DFT results

Formula, Space group, Method, Remark, Formation energy [eV per atom], experiment
Ba3La2Y2O9, #146, DFT (r2SCAN), -, -3.39, -
SrSbBiO6, #149, AM05, -, -1.61, -
LiIn3, #139, PET-OMAD-S (machine-learned potential), -, -0.16, -
SrCdAg5, #119, r2SCAN+D3(BJ)-ATM, -, -0.17, -
Cs3LaY2S6, #8, DFT (PBEsol), -, -1.90, -
K2SnH6, #225, AM05, doubtful: it includes the strain energy of another functional's geometry, -0.05, -
Sr2Y2LiAgSe6, #38, MACE-MPA-0 (machine-learned potential), -, -1.67, -
Co3NiGa4Ge4, I-42m, DFT (LDA), not the ground state; doubtful: it includes the strain energy of another functional's geometry, -0.24, -
Au3SbSe4, #121, PET-OMat-S (machine-learned potential), -, 0.00, -
Ge2W, I4/mmm, DFT (r2SCAN), -, 0.13, -
lithium bifluoride, #166, SevenNet-l3i5 (machine-learned potential), -, -2.34, formation enthalpy -938.05 kJ/mol
MoRh2, Cmcm, MACE-MPA-0 (machine-learned potential), -, -0.23, -